Calculated properties

Crystal & Case & Method & Lowest Hirshfeld spin population on any one OMe ligand & Maximum Hirshfeld spin population on a single methoxide ligand \\
\hline
gaseous InMe(OMe)2⁺ & doublet, cation of: dimethoxo(methyl)indium & ωB97X-D3(BJ) & 0.00 & 0.98 \\